First-principles data

When AgCuPdGe in F-43m is calculated with GGA-PBEsol, the E_f is -0.09 eV per atom. We ran SCAN on SnPbSSe in R3m and found that its E_f is -0.47 eV per atom. We ran GGA-PBE on CrTiS₄ in Cmmm and found that its E_f is -0.80 eV per atom. When YLuH₆O₆ in P-6 is calculated with GGA-PBEsol, the E_f is -2.03 eV per atom. We ran DFT-LDA on Ta₂O₅ in I4/mmm and found that its E_f is -2.95 eV per atom. Experimentally, Ta2O5 (phase not stated) has a formation enthalpy of -489 kcal/mol (298 K). We ran GGA-PBEsol on ScPb₂NbO₆ in Pmm2 and found that its E_f is -2.38 eV per atom. We ran SevenNet-l3i5 (machine-learned potential) on CdMg2Bi2 in P-3m1 and found that its E_f is -0.09 eV per atom. We ran GGA-PBE on VCo₆Sn₂Ge₄ in P6/mmm and found that its E_f is -0.06 eV per atom. We ran GGA-PBEsol on CsKMgSe₂ in P-4m2 and found that its E_f is -0.84 eV per atom. When HfZr3S8 in P-4m2 is calculated with GGA-PBEsol, the E_f is -1.39 eV per atom. When B2 RuAl in Pm-3m is calculated with DFT-LDA, the E_f is -0.65 eV per atom. When it is measured, the formation enthalpy is -120 kJ/mol. When Ag2PdSn in Pm is calculated with r2SCAN meta-GGA, the E_f is -0.16 eV per atom. When ordered Zr₀.₅Ti₀.₅Si₂ in Amm2 is calculated with PET-OMat-S (machine-learned potential), the E_f is -0.59 eV per atom. We ran r2SCAN meta-GGA on Hf₂Zr₂C₃N in R-3m (remark: doubtful: it includes the strain energy of another functional's geometry) and found that its E_f is -1.38 eV per atom. We ran PBE+U on NaFeV₂O₇ in P2/c and found that its E_f is -2.17 eV per atom. When ordered AlAs₀.₂₅P₀.₂₅Sb₀.₅ in P1 is calculated with GGA-PBE, the E_f is -0.32 eV per atom.